DFT results

DFT-r2SCAN gives V2Al5Ge5 (Cmcm) (r2SCAN structure, axes a < c < b) an a-axis ρ₀λ figure of merit in the constant-mean-free-path approximation of 41.1 ×10⁻¹⁶ Ω m², a ρλ along the b axis at constant λ of 28.6 ×10⁻¹⁶ Ω m², a c-axis ρ₀λ figure of merit in the constant-mean-free-path approximation of 23.8 ×10⁻¹⁶ Ω m² and a resistivity-mean free path product ρλ in the constant-λ approximation (from the orientationally averaged conductivity) of 29.6 ×10⁻¹⁶ Ω m².
DFT-r2SCAN predicts that 3R-Ta2CS2 (No. 166) (r2SCAN structure) (remark: without dispersion, so weakly bound layers or chains may lie too far apart) has an a-axis ρ₀λ figure of merit in the constant-mean-free-path approximation of 13.5 ×10⁻¹⁶ Ω m², a c-axis ρ₀λ figure of merit in the constant-mean-free-path approximation of 272 ×10⁻¹⁶ Ω m² and a resistivity-mean free path product ρλ in the constant-λ approximation (from the orientationally averaged conductivity) of 19.8 ×10⁻¹⁶ Ω m².
DFT-r2SCAN gives WC-type MoP (remark: not checked against measurements) an a-axis ρ₀λ figure of merit in the constant-mean-free-path approximation of 13.0 ×10⁻¹⁶ Ω m², a c-axis ρ₀λ figure of merit in the constant-mean-free-path approximation of 9.16 ×10⁻¹⁶ Ω m² and a (ρ₀λ)_avg, average over transport directions, constant mean free path of 11.4 ×10⁻¹⁶ Ω m².
r2SCAN + spin-orbit coupling predicts that Ba3Al2Ge2 (Immm) (r2SCAN structure, axes a < b < c) has an a-axis ρ₀λ figure of merit in the constant-mean-free-path approximation of 24.0 ×10⁻¹⁶ Ω m², a ρλ along the b axis at constant λ of 43.6 ×10⁻¹⁶ Ω m², a c-axis ρ₀λ figure of merit in the constant-mean-free-path approximation of 466 ×10⁻¹⁶ Ω m² and a resistivity-mean free path product ρλ in the constant-λ approximation (from the orientationally averaged conductivity) of 44.9 ×10⁻¹⁶ Ω m².
DFT-PBEsol gives hexagonal PbNbS2 (No. 194) (r2SCAN structure) an a-axis ρ₀λ figure of merit in the constant-mean-free-path approximation of 18.1 ×10⁻¹⁶ Ω m², a c-axis ρ₀λ figure of merit in the constant-mean-free-path approximation of 52.2 ×10⁻¹⁶ Ω m² and a resistivity-mean free path product ρλ in the constant-λ approximation (from the orientationally averaged conductivity) of 23.1 ×10⁻¹⁶ Ω m².
DFT-r2SCAN gives monoclinic OsSi2 (No. 12) (r2SCAN structure, axes b < c < a) (remark: it has a gap, or nearly one, in some functional, so may be no metal) a resistivity-mean free path product ρλ in the constant-λ approximation (from the orientationally averaged conductivity) of 120 ×10⁻¹⁶ Ω m².
r2SCAN + spin-orbit coupling predicts that hexagonal Sc5Ge3 (No. 193) (r2SCAN structure) has an a-axis ρ₀λ figure of merit in the constant-mean-free-path approximation of 39.6 ×10⁻¹⁶ Ω m², a c-axis ρ₀λ figure of merit in the constant-mean-free-path approximation of 29.2 ×10⁻¹⁶ Ω m² and a resistivity-mean free path product ρλ in the constant-λ approximation (from the orientationally averaged conductivity) of 35.4 ×10⁻¹⁶ Ω m².
LAK gives orthorhombic LaPdSn2 (No. 63) (r2SCAN structure, axes a < c < b) an a-axis ρ₀λ figure of merit in the constant-mean-free-path approximation of 16.6 ×10⁻¹⁶ Ω m², a ρλ along the b axis at constant λ of 30.7 ×10⁻¹⁶ Ω m², a c-axis ρ₀λ figure of merit in the constant-mean-free-path approximation of 15.7 ×10⁻¹⁶ Ω m² and a resistivity-mean free path product ρλ in the constant-λ approximation (from the orientationally averaged conductivity) of 19.2 ×10⁻¹⁶ Ω m².
r2SCAN + spin-orbit coupling gives CaRu2P2 (I4/mmm) (r2SCAN structure) an a-axis ρ₀λ figure of merit in the constant-mean-free-path approximation of 21.6 ×10⁻¹⁶ Ω m², a c-axis ρ₀λ figure of merit in the constant-mean-free-path approximation of 14.5 ×10⁻¹⁶ Ω m² and a resistivity-mean free path product ρλ in the constant-λ approximation (from the orientationally averaged conductivity) of 18.6 ×10⁻¹⁶ Ω m².
LAK gives rhombohedral Ba2Mg17 (No. 166) (r2SCAN structure) an a-axis ρ₀λ figure of merit in the constant-mean-free-path approximation of 23.7 ×10⁻¹⁶ Ω m², a c-axis ρ₀λ figure of merit in the constant-mean-free-path approximation of 19.1 ×10⁻¹⁶ Ω m² and a resistivity-mean free path product ρλ in the constant-λ approximation (from the orientationally averaged conductivity) of 21.9 ×10⁻¹⁶ Ω m².
DFT-HSE06 predicts that RuSb (Pnma) (r2SCAN structure, axes b < a < c) has an a-axis ρ₀λ figure of merit in the constant-mean-free-path approximation of 16.6 ×10⁻¹⁶ Ω m², a ρλ along the b axis at constant λ of 9.75 ×10⁻¹⁶ Ω m², a c-axis ρ₀λ figure of merit in the constant-mean-free-path approximation of 15.9 ×10⁻¹⁶ Ω m² and a resistivity-mean free path product ρλ in the constant-λ approximation (from the orientationally averaged conductivity) of 13.3 ×10⁻¹⁶ Ω m².
DFT-HSE06 gives hexagonal La2Al2I (No. 194) (r2SCAN structure) (remark: without dispersion, so weakly bound layers or chains may lie too far apart) an a-axis ρ₀λ figure of merit in the constant-mean-free-path approximation of 22.0 ×10⁻¹⁶ Ω m², a c-axis ρ₀λ figure of merit in the constant-mean-free-path approximation of 159 ×10⁻¹⁶ Ω m² and a resistivity-mean free path product ρλ in the constant-λ approximation (from the orientationally averaged conductivity) of 30.9 ×10⁻¹⁶ Ω m².